First-principles data

We ran DFT (r2SCAN) on tetragonal calcium protactinium arsenide (CaPa2As4) in I-42d and found that its electronic permittivity by r2SCAN is 25.24.

We ran DFT (r2SCAN) on Li3TaS4 in Pmn21 and found that its electronic permittivity by r2SCAN is 4.08.

We ran DFT (r2SCAN) on monoclinic thallium lutetium tantalum oxide (TlLuTa2O8) in P2 and found that its electronic permittivity by r2SCAN is 4.87.

When monoclinic potassium scandium gallium oxide (K3Sc2GaO6) in C2/m is calculated with DFT (r2SCAN), the electronic permittivity by r2SCAN is 3.60.

When orthorhombic barium strontium platinum hydride (BaSrPtH6) in C222_1 is calculated with DFT (r2SCAN), the electronic permittivity by r2SCAN is 6.51.

Measurements on ZnGeP2 (I-42d) find an electronic permittivity of 10.07 (chalcopyrite). When chalcopyrite zinc germanium diphosphide in I-42d is calculated with DFT (r2SCAN), the electronic permittivity by r2SCAN is 10.52.

We ran DFT (r2SCAN) on rhombohedral magnesium fluosilicate (MgSiF6) in R-3 and found that its electronic permittivity by r2SCAN is 1.89.

When monoclinic Hg4AgO4F in C2/c is calculated with DFT (r2SCAN), the electronic permittivity by r2SCAN is 5.64.

We ran DFT (r2SCAN) on orthorhombic magnesium selenate (MgSeO4) in Cmcm and found that its electronic permittivity by r2SCAN is 2.82.

We ran DFT (r2SCAN) on RbAlH2 in Pnma and found that its electronic permittivity by r2SCAN is 4.97.

When rhombohedral thallium platinum oxide (TlPt2O3) in R-3m is calculated with DFT (r2SCAN), the electronic permittivity by r2SCAN is 9.00.

We ran DFT (r2SCAN) on defect chalcopyrite zinc gallium sulfide and found that its electronic permittivity by r2SCAN is 5.49.

When triclinic NiSe6Br2 in P-1 is calculated with DFT (r2SCAN), the electronic permittivity by r2SCAN is 8.00.

We ran DFT (r2SCAN) on rhombohedral GaTaB2O6 in R-3 and found that its electronic permittivity by r2SCAN is 4.07.

We ran DFT (r2SCAN) on monoclinic Al3PSe3 in Pc and found that its electronic permittivity by r2SCAN is 5.94.

We ran DFT (r2SCAN) on cubic Rb2GeBr6 in Fm-3m and found that its electronic permittivity by r2SCAN is 3.59.

We ran DFT (r2SCAN) on orthorhombic indium oxide fluoride (InOF) in Fddd and found that its electronic permittivity by r2SCAN is 3.48.

We ran DFT (r2SCAN) on hexagonal barium silver arsenide (BaAgAs) in P6_3/mmc and found that its electronic permittivity by r2SCAN is 12.56.

We ran DFT (r2SCAN) on tetragonal Mg4TeSe3 in I-42m and found that its electronic permittivity by r2SCAN is 4.47.

We ran DFT (r2SCAN) on BaS2 in C2/c and found that its electronic permittivity by r2SCAN is 4.61.

When ilmenite-type magnesium metastannate in R-3 is calculated with DFT (r2SCAN), the electronic permittivity by r2SCAN is 3.54.

We ran DFT (r2SCAN) on orthorhombic potassium metagermanate (K2GeO3) in Cmc2_1 and found that its electronic permittivity by r2SCAN is 2.52.

When monoclinic sodium magnesium indium sulfide (NaMg3InS5) in C2/m is calculated with DFT (r2SCAN), the electronic permittivity by r2SCAN is 5.24.

When tetragonal cadmium oxyorthosilicate (Cd3SiO5) in P4/nmm is calculated with DFT (r2SCAN), the electronic permittivity by r2SCAN is 4.03.